First-principles data

At the r²SCAN+rVV10 level, PON3F2 (space group #2) shows a mean Bader charge (P) of 3.84 e, a mean Bader charge (O) of -1.50 e, a mean Bader charge (N) of -0.23 e and a mean Bader charge (F) of -0.82 e.

According to r²SCAN+rVV10, RbCuGa2Br8 (space group #147) has a mean Bader charge (Rb) of 0.88 e, a mean Bader charge (Cu) of 0.62 e, a mean Bader charge (Ga) of 1.38 e and a mean Bader charge (Br) of -0.53 e.

According to r²SCAN+rVV10, Ba4CeS6 (space group #167) has a mean Bader charge (Ba) of 1.48 e, a mean Bader charge (Ce) of 1.90 e and a mean Bader charge (S) of -1.31 e.

According to r²SCAN+rVV10, CaMg2Cl6·12H2O (space group R-3) has a mean Bader charge (Ca) of 1.60 e, a mean Bader charge (Mg) of 1.79 e, a mean Bader charge (O) of -1.28 e, a mean Bader charge (H) of 0.62 e and a mean Bader charge (Cl) of -0.78 e.

At the DFT-r2SCAN level, Sc2Co5CuB2 (space group #127) shows a mean Bader charge (Sc) of 1.53 e, a mean Bader charge (Co) of -0.32 e, a mean Bader charge (Cu) of -0.29 e and a mean Bader charge (B) of -0.59 e.

At the DFT-r2SCAN level, V3Al7 (space group #12) shows a mean Bader charge (V) of 0.14 e and a mean Bader charge (Al) of -0.06 e.

According to r²SCAN+rVV10, Tl3TbTm2Se6 (space group #12) has a mean Bader charge (Tl) of 0.58 e, a mean Bader charge (Tb) of 1.87 e, a mean Bader charge (Tm) of 1.89 e and a mean Bader charge (Se) of -1.23 e.

At the DFT-r2SCAN level, Cu3Al (space group #139) shows a mean Bader charge (Cu) of -0.55 e and a mean Bader charge (Al) of 1.64 e.